Calculated properties

Os on Ti's site in rutile TiO2 in P42/mnm (charge +1, spin 3/2, about D2h symmetry, nucleus: Ti with 6 O at 1.93 to 2.00 Å, 3.59 Å from the atom with the most spin, mean of 4 alike) was studied in r2SCAN on HSE06 geometries (remark: hardly checked against measurements for such a metal; in a test radical the isotropic part was over 25% off the all-electron value), where its isotropic ⁴⁷Ti hyperfine coupling a equals -1.15 MHz and its axial ⁴⁷Ti hyperfine coupling b (A∥ = a + 2b) equals -0.21 MHz.